ωB97M-V//r2SCAN+rVV10 run on amorphous SiO2 with 4.1 OH per nm², reaction O-[C3H9Si]* + AlMe2(OiPr) → O-AlMe(OiPr)* + [C3H9Si]Me (AlMe2(OiPr) = isopropoxodimethylaluminium) at a full inhibitor layer of (dimethylamino)trimethylsilane (bound by SiMe3(NMe2) + H* → SiC3H9* + C2H7N; 2.8 per nm²), 1.45 nm² cell (remark: not checked against measurements; one patch of a glass that a learned potential made; the slab has a lower form) finished: transition-state energy relative to the separated reactants = 0.86 eV, activation barrier from the adsorbed state = 1.60 eV, reaction energy with the products still adsorbed, referenced to the separated reactants = -1.04 eV, E(separated products) − E(separated reactants) = -0.49 eV
ωB97M-V//ωB97X-D3(BJ) run on gas-phase dissociative electron attachment e⁻ + Se(iPr) → Se⁻ + iPr (remark: not checked against measurements) finished: thermochemical threshold at 0 K = 0.55 eV